4H-SiC [P63mc], Sc on Si's site next to interstitial F, 4H polytype, charge +1, spin 1/2, on the quasi-cubic site of Si, about Cs symmetry, nucleus: Sc with 1 F at 1.88 Å, 4 C at 2.06 to 2.20 Å and 3 Si at 2.60 Å, part of the defect, 2.17 Å from the atom with the most spin
functional: PBEsol on HSE06 geometries
remark: not checked against measurements
e²qQ/h of ⁴⁵Sc: -21.0 MHz

monoclinic HfO2 [P21/c], Al on Hf's site next to Sc on Hf's site, charge -1, spin 1/2, about C1 symmetry, nucleus: Sc with 7 O at 2.04 to 2.76 Å, part of the defect, 2.76 Å from the atom with the most spin
functional: HSE06
remark: not checked against measurements; this charge is never the stable one
e²qQ/h of ⁴⁵Sc: -33.4 MHz
quadrupolar asymmetry parameter ηQ: 0.42

wurtzite AlN [#186], scandium–lithium defect pair (Sc(Al)–Li(Al)), charge -1, spin 1/2, about Cs symmetry, nucleus: Sc with 5 N at 2.03 to 2.78 Å, part of the defect, 2.05 Å from the atom with the most spin
functional: HSE06
remark: not checked against measurements
e²qQ/h of ⁴⁵Sc: -20.4 MHz
quadrupolar asymmetry parameter ηQ: 0.27